First-principles data

Q: What does optB88-vdW//r2SCAN+rVV10 give for the reaction O-H* + MoOCl4 → O-MoCl4(OH)* on TiN(111), with a full layer of O in the places of the next N, and H on one O in three (0.93 nm² cell) (remark: r2SCAN+rVV10 missed its lab check on barriers)?
A: The transition-state energy (relative to the separated reactants) is -1.31 eV.

Q: What does r2SCAN+rVV10 give for GaEt3 adsorbed on β-Si3N4(0001) with 6.0 F and 6.0 NH per nm² (coverage 0.67 per nm², intact)?
A: The deformation energy of the surface is 0.02 eV, the deformation energy of the adsorbate is 0.04 eV, the interaction energy of the deformed adsorbate and surface is -0.83 eV and the nonlocal dispersion term of the adsorption energy is -0.49 eV.

Task: estimate the RPBE//rev-vdW-DF2 result for the reaction SiCl4* → SiCl3* + Cl* on Si-terminated CoSi2(111).
Answer: energy of the transition state relative to the gas-phase reactant 1.62 eV

Q: What does rev-vdW-DF2 give for HfSi (201) (space group Pnma) (outer planes as cut: Hf/HfSi/Si/Si at depths of 0.0/0.6/1.2/1.5 Å, axes: 6.9 × 3.8 × 5.2 Å) (remark: not checked against measurements)?
A: The surface energy is 2.52 J/m².

Q: What does transition-state theory on optB88-vdW//r2SCAN+rVV10 give for the reaction HfCp(NMe2)3 → C11H22HfN3* + H* (by C-H scission; HfCp(NMe2)3 = (cyclopentadienyl)tris(dimethylamido)hafnium) at a full inhibitor layer of 1,2,4-triazole (bound by triazole → C2H3N3*; 2.7 per nm²), less one molecule per cell, on clean W(110) (1.48 nm² cell, gas at 10 Pa) (remark: not checked against measurements; with estimated vibrations)?
A: The log10 of the net rate per site in s⁻¹, ignoring competing reactions (150 °C) is 4.1, the log10 of the net rate per site in s⁻¹, ignoring competing reactions (250 °C) is 4.1 and the log10 of the net rate per site in s⁻¹, ignoring competing reactions (350 °C) is 4.0.

Task: estimate the optB88-vdW//rev-vdW-DF2 result for CH3CH2CHCH2(ads) on PtSi(011) (b < a < c setting) with outermost Si layer (remark: the same calculation in rev-vdW-DF2 missed its lab check).
Answer: adsorption energy (negative if bound) -1.83 eV and formation energy (against CH4(g) and H2(g)) 1.61 eV

Q: What does PBE0-D3(BJ)//ωB97X-D3(BJ) give for the gas-phase dissociative electron attachment e⁻ + SnMe3(CF3) → SnMe2(CF3) + CH3⁻ (remark: not checked against measurements)?
A: The thermochemical threshold energy at 0 K is 2.98 eV.

Task: estimate the r2SCAN+rVV10 result for SiMe3(NMe2) adsorbed on fluorinated anatase TiO2(101), with 5.2 terminal F and 5.2 bridging F per nm² (coverage 0.86 per nm², intact) (remark: not checked against measurements; the gap nearly closes, so it's sensitive to the cell and method).
Answer: adsorption energy (negative if bound) -0.87 eV

Task: estimate the DFT-r2SCAN result for Si substituting for Co at the coincidence interface of B20 CoSi(001) with N-terminated TiN(111) (substituting on the most compressed Co site, one antisite atom per 1.15 nm², matched at 6:15 surface cells, rotated by 0°, TiN strained by 1.5% and -2.4%) (remark: not checked against measurements; an idealized interface, with no sites tried inside the TiN; may not be fully relaxed; the host has moments that may be an artifact; the interface was relaxed in a higher electronic state; the antisite atom relaxes over 1 Å off that site).
Answer: segregation energy from a substitutional site in bulk CoSi (negative if bound) -2.15 eV

Task: estimate the r2SCAN+rVV10 result for the reaction O-H* + AlMe2(OiPr) → O-AlMe2* + iPrOH (AlMe2(OiPr) = isopropoxodimethylaluminium) on amorphous HfO2 surface with an OH density of 6.7 nm⁻² (1.19 nm² cell) (remark: this method missed its lab check on barriers; includes a rearrangement of the surface; one patch of a glass that a learned potential made).
Answer: activation barrier (from the adsorbed state) 0.47 eV

Q: What does DFT-r2SCAN give for Ge_i in amorphous Si3N4 (charge +1, mean over cells' lowest sites) (remark: this method missed its lab check; a learned potential made the glass; the guest binds to a flaw of the glass in some cells; charge or spin leaves the guest in some cells)?
A: The distance from Ge to its nearest atom is 1.97 Å.

Task: estimate the ωB97X-D3(BJ) result for gaseous Nb(O)H2⁺ (triplet, rearranged, cation of: dihydridooxoniobium) (remark: a ground state's spin is unsure).
Answer: harmonic wavenumber (mode 1 of 6 in ascending order) 209 cm-1, harmonic wavenumber (mode 2 of 6 in ascending order) 451 cm-1, harmonic wavenumber (mode 3 of 6 in ascending order) 808 cm-1, harmonic wavenumber (mode 4 of 6 in ascending order) 1048 cm-1, harmonic wavenumber (mode 5 of 6 in ascending order) 1128 cm-1 and harmonic wavenumber (mode 6 of 6 in ascending order) 3911 cm-1

Q: What does HSE06-D3//r2SCAN+rVV10 give for BCl3 adsorbed on an amorphous SiO2 surface with 2.1 –OTMS and 2.1 OH per nm² (coverage 0.69 per nm², intact) (remark: not checked against measurements; distant slab atoms move, so it may depend on the cell's size; one small patch, and a learned potential made the glass; the surface is metastable, as it has a lower form; at best metastable, as a reacted form is lower in r2SCAN+rVV10)?
A: The adsorption energy (negative if bound) is -0.76 eV.

Q: What does ωB97M-V/SMD//B3LYP-D4 give for the GeH3-SiH3 + H2O2 reaction in water (Ge–Si bond oxidation, cluster model of SiGe) (3 further explicit waters, etchant at 1 mol/L, multistep oxidation) (remark: this method missed its lab check)?
A: The Gibbs energy of the reactant complex relative to the separated reactants (25 °C) is 25.1 kJ/mol, the Gibbs energy of the intermediate relative to the separated reactants (with the bond whole, 25 °C) is 105.2 kJ/mol, the Gibbs energy of the second transition state relative to the separated reactants (Ge-O forms, Ge-Si breaks, O-O breaks and H transfer, 25 °C) is 137.8 kJ/mol and the Gibbs energy of the product complex relative to the separated reactants (25 °C) is -404.5 kJ/mol.

Task: estimate the HSE06 ΔSCF on r2SCAN geometries result for S on N's site next to a vacancy of Ga in wurtzite GaN (space group P63mc) (charge -2, atom: S with 3 Ga at 2.24 to 2.25 Å, part of the defect) (remark: such values missed their lab check, which had only other elements).
Answer: core-level S 2p binding-energy shift (relative to S on N's site at charge +1) -1.91 eV

Task: estimate the scalar-relativistic MP2 result for a two-atom system of uncharged Tc and Hf in free space (lowest electronic state found, relative to the separate atoms) (remark: not checked against measurements; lacks spin-orbit coupling, which matters here; less sure, as one determinant describes the pair poorly).
Answer: interaction energy (2 Å apart) -3.790 eV

Task: estimate the r2SCAN+rVV10 result for the reaction Hf-N + HF → Hf-F + H-N of one molecule with one Hf-N bond in Hf2Si2O5N2 in non-crystalline form (at one 2.12 Å bond picked for a low product, with the attacked Hf bonded to 3 N and 3 O, and the leaving N to 2 Si and 1 Hf at angles of 121° and 123° to the bond) (remark: this method missed its lab check on reaction energies; a learned potential made the glass; other bonds change too; the search is unsure in glasses with a metal; the molecule splits at another bond first; the attacked bond doesn't fully break).
Answer: reaction energy (from the free gas and the empty glass, negative if favourable) -2.20 eV

Q: What does DFT-r2SCAN give for interstitial H near the interface of nitrided SiO2 on the polar faces of 4H-SiC (1.5 Å into the amorphous SiO2 from interface 1, the Si face, (0001), of 4H-SiC against nitrided SiO2, bonded to 1 C at charge +2, bonded to 1 C at charge -1) (remark: one site in one model; one charge is only metastable; includes a wider rearrangement of the stack; not converged with the cell's size; the same calculation in HSE06 missed its lab check)?
A: The transition level above valence band of 4H-SiC (+2/+1) is -0.72 eV.

Q: What does ωB97M-V/SMD//B3LYP-D4 give for the first transition state in the aqueous cleavage of the Si-N bond of Si(NH2)(OH)2-N(SiH3)2 (a cluster model of silicon nitride) by water (3 further explicit waters, in pure water, associative path; at this point: Si-O forms and 2 H transfers)?
A: The Si-N Wiberg bond order (bond to the leaving group) is 0.68, the intrinsic atomic orbital charge on the central Si is 1.80 e, the intrinsic atomic orbital charge on the leaving N is -1.34 e and the Si-O Wiberg bond order (forming bond) is 0.40.

Task: estimate the B3LYP-D4/C-PCM result for the first intermediate in the aqueous cleavage of the Si-O bond of SiF3-OSiH3 (a cluster model of SiO2) by water (helped by HF) (3 further explicit waters, etchant at 1 mol/L, associative path; at this point: adduct).
Answer: Si-O distance (bond to the leaving group) 1.661 Å

Q: What does binary-encounter-Bethe (BEB) theory on Hartree-Fock orbitals with an ωB97M-V threshold give for gaseous GeH3 (name: germyl radical) (remark: not checked against measurements)?
A: The electron energy at the peak of the ionization cross section is 55 eV.

Q: What does DFT-PBEsol give for SrAs3 (space group C2/m) (r2SCAN structure, axes c < b < a) (remark: without dispersion, so weakly bound layers or chains may lie too far apart)?
A: The mean Fermi velocity is 4.85 ×10⁵ m/s.

Task: estimate the HSE06 (relaxed in HSE06) + transition-state theory with r2SCAN prefactors result for interstitial H in amorphous In-Ga-Zn oxide (In:Ga:Zn = 4:1:1) (174-atom sample no. 7) (remark: a learned potential made the glass; the activation energy is too high, to judge by measurements; corrected for the glass's own relaxation).
Answer: activation energy of the defect's diffusivity (charge +1, 100 to 400 °C) 1.07 eV and log10 of the diffusivity's Arrhenius prefactor in cm²/s (charge +1, 100 to 400 °C) -1.2

Q: What does r2SCAN+rVV10 give for the reaction Mo(CO)5* + H2 → Mo(CO)4(H2)* + CO on OH-terminated amorphous Ta2O5 (4.7 groups/nm²) with Mo(CO)5* from Mo(CO)6 adsorption (CO given off as the byproduct) (1.27 nm² cell) (remark: one patch of a glass that a learned potential made; the reference surface relaxed to a lower form; the slab has a lower form)?
A: The length of the new Mo-H bond in the product is 2.08 Å.

Q: What does harmonic transition-state theory on RPBE//rev-vdW-DF2 give for dissociation of adsorbed CH3CH2CH2CH3 into CH3CH2CH2CH2* and H* on Al-terminated Al3Ti(110)?
A: The log10 of the backward rate constant in s⁻¹ (300 °C, per site at unit coverages) is 4.3 and the log10 of the reaction probability per collision from the gas (300 °C) is -20.2.

Task: estimate the LAK on r2SCAN geometries result for a Zn atom (neighbours O at 1.89, 2.03, 2.05 and 2.08 Å; nearest metal Ga at 3.01 Å; 4.73 Å from the defect) at an O vacancy (charge +1; the missing O was bonded to 3 Ga; nearest metals Ga at 1.7 Å, Ga at 1.7 Å, Zn at 3.1 Å, Ga at 3.3 Å and Zn at 3.3 Å) in amorphous In-Ga-Zn oxide (In:Ga:Zn = 1:3:2) (remark: a learned potential made the glass; this form is never the stable one in HSE06).
Answer: net s spin on the atom (in its PAW sphere) 0.003 electrons, net p spin on the atom (in its PAW sphere) 0.002 electrons and net d spin on the atom (in its PAW sphere) 0.001 electrons

Task: estimate the DFT-r2SCAN result for the Os-rich 1/2[1 -1 1](1 0 0) APB in CsCl-type OsAl.
Answer: radius of the largest interstitial hole, to the nearest nucleus 1.74 Å

Task: estimate the PBE0-D3(BJ)//ωB97X-D3(BJ) result for the removal of one bromine atom from an isolated WCl4Br molecule to leave WCl4 (remark: not checked against measurements).
Answer: bond dissociation energy at 0 K 2.18 eV

Q: What does rev-vdW-DF2 give for SiClF2 adsorbed on Si-terminated C54-TiSi2(111) (remark: this method missed its lab check)?
A: The formation energy (against HF(g), SiH4(g), HCl(g) and H2(g)) is -3.98 eV.

Task: estimate the rev-vdW-DF2 result for CH3N(C)CCHN(CH2)CH2/δ-Ni2Si(100) (Ni-terminated, axes b < a < c) (remark: this method missed its lab check).
Answer: formation energy (against CH4(g), NH3(g) and H2(g)) 8.11 eV

Task: estimate the unimolecular rate theory on CCSD(T)//PBE0-D3(BJ) result for gaseous CH3CH(CH3)NHCCH (10 Pa in 100 Pa of N2) (remark: the same calculation in ωB97M-V missed its lab check on main-group rates; faster routes may be missing).
Answer: log10 of an upper bound on the total one-step unimolecular decomposition rate in s⁻¹ (100 °C) -20.6, log10 of an upper bound on the total one-step unimolecular decomposition rate in s⁻¹ (200 °C) -12.0, log10 of an upper bound on the total one-step unimolecular decomposition rate in s⁻¹ (300 °C) -6.5, log10 of an upper bound on the total one-step unimolecular decomposition rate in s⁻¹ (400 °C) -2.6 and temperature at which an upper bound on the total one-step unimolecular decomposition rate reaches 0.01 s⁻¹ 420 °C

Q: What does r2SCAN+rVV10 give for the reaction Ge2H6(g) + Cl* → GeH3* + GeH3Cl(g) (exchange with a surface group; the two bonds swap partners) at a surface Ge atom on (111) face of germanium capped with chlorine atoms (1.25 nm² cell) (remark: not checked against measurements)?
A: The reaction energy (from the separated reactants to the separated products) is -0.37 eV.